Computed values

compound	space group	system	theory	remark	formation enthalpy [eV]
Sr7Ba2	P-31m	neutral Sr-on-Ba antisite, 27-atom cell, Ba-rich	HSE06	doubtful: it includes the strain energy of another functional's geometry	0.00
GaAu2PdSc4	R-3m	neutral Pd-on-Sc antisite (14-fold site), 32-atom cell, from the pure elements	r²SCAN+SOC	doubtful: it includes the strain energy of another functional's geometry	0.35